First-principles data

reaction cyclo[C(CH3)(NCH3)N(CH3)Si]* → SiC(CH3)(NCH3)2* on Ni/Si-terminated NiSi(010) (axes b < a < c)
functional: harmonic transition-state theory on optB88-vdW//rev-vdW-DF2
remark: the same calculation in rev-vdW-DF2 missed its lab check on barriers; a bond is so stretched that an adsorbate may be little more than its pieces; the barrier may be far too high, as the path may not begin at the reactant's lowest pose
log10 of the forward rate coefficient in s⁻¹ at 200 °C: 7.5
log10 of the forward rate coefficient in s⁻¹ at 300 °C: 8.4
log10 of the forward rate coefficient in s⁻¹ at 400 °C: 9.0